low-density a-InGaZnO4 model with ρ = 5.24 g·cm⁻³, O atom (of a hydroxyl; neighbours In at 2.12 Å (which has 6 O), In at 2.22 Å (5 O); H at 0.974 Å; 0.97 Å from the defect) at interstitial H (charge -1; as a hydroxyl; nearest metals In at 2.4 Å, In at 2.5 Å, Zn at 2.6 Å, Zn at 2.8 Å and Ga at 3.1 Å)
functional: LAK on r2SCAN geometries
remark: such values missed their lab check; a learned potential made the glass; metals trap two of the electrons, and in HSE06 such forms are almost never as stable as charge +1; includes a lasting rearrangement of the glass; the sign means little, as η is near 1
oxygen-17 quadrupolar coupling C_Q: 5.66 MHz
EFG asymmetry parameter η: 0.91